Compound & Symmetry & Case & Theory & Remark & Result \\
\hline
RbSc$_{13}$Ti$_6$S$_{32}$ & P-1, No. 2 & - & r2SCAN+rVV10 & - & calculated E$_g$^dir 0.56 eV \\
ZnNb$_5$S$_{12}$ (0 0 1) surface & P2/c, No. 13 & - & r2SCAN+rVV10 & - & vacuum work function 6.2 eV \\
Mn$_3$Ga$_2$Al (0 1 0) surface & Cmmm, No. 65 & - & r²SCAN & - & surface formation energy 1.3 J m⁻² \\
ordered Ti$_{13}$Ta$_{1.5}$Nb$_{1.5}$N$_{16}$ & R3m, No. 160 & species: N2 & r²SCAN & - & ΔE for N$_2$ release 4.64 eV per molecule; mass of N$_2$ liberated in step 1 per unit mass of starting material 1.8 % \\
Ba$_2$ThSb$_2$O & Immm, No. 71 & - & r2SCAN+rVV10 & - & density ρ 6.32 g/cm³; energy above the convex hull of competing phases 222 meV atom⁻¹; cohesive energy (E$_{coh}$) 4.98 eV atom⁻¹; DOS at the Fermi level 0.02 per eV per atom \\
K$_7$Mo$_3$O$_{13}$ & P1, No. 1 & - & r2SCAN+U & - & density ρ 2.95 g/cm³; energy above the convex hull of competing phases 46 meV atom⁻¹ \\
Ge$_3$Se$_5$ & Pmmn, No. 59 & - & r²SCAN & - & net spin moment 0.0 μ_B/atom \\
Zr13Nb3N16 & Pm-3m & - & r²SCAN & - & density ρ 7.42 g/cm³; energy above the convex hull of competing phases 57 meV atom⁻¹; cohesive energy (E$_{coh}$) 7.09 eV atom⁻¹; DOS at the Fermi level 0.35 per eV per atom \\
Sr$_4$Ru$_3$O$_{10}$ & Cmce, No. 64 & - & r²SCAN & - & density ρ 6.20 g/cm³; energy above the convex hull of competing phases -1 meV atom⁻¹; cohesive energy (E$_{coh}$) 5.38 eV atom⁻¹; DOS at the Fermi level 0.16 per eV per atom \\
Mg$_2$SiS$_2$O$_6$F$_8$ & C2/m, No. 12 & - & HSE & - & calculated E$_g$ 8.4 eV \\
SrCuScS$_3$ & Cmcm, No. 63 & - & r²SCAN & - & shallow-donor binding energy in the hydrogenic effective-mass approximation 49.8 meV; orbit radius of a donor electron in the hydrogenic model 8.4 Å; static dielectric constant for point-charge screening 17.3 \\
CdAl & P6$_3$/mmc, No. 194 & - & r2SCAN+rVV10 & - & energy above the convex hull of competing phases 68 meV atom⁻¹; DOS at the Fermi level 0.30 per eV per atom \\
NbSe$_2$ & P-62c, No. 190 & - & r2SCAN+rVV10 & the magnetic order is undecided & site magnetic moment (max.) 0.54 μ_B; saturation magnetization 0.15 T; unsigned degree of spin polarisation at E$_F$ 68 %; E(lowest non-FM order) − E(FM) 0.0 meV per magnetic atom \\
LiTlBa2Mg4Cr2O8(PO4)4 & R3 & - & r²SCAN & - & net spin moment 0.0 μ_B/atom \\
Ac$_3$SbAsN & P2$_1$/c, No. 14 & - & the study of doping limits (r2SCAN+rVV10, against HSE06's band edges) & - & E$_F$ − E$_V$ at the p-type doping limit 0.22 eV; n-type pinning energy below the CBM -1.07 eV \\
Rb2PbO3 & Pnma & - & HSE & - & calculated E$_g$ 2.7 eV \\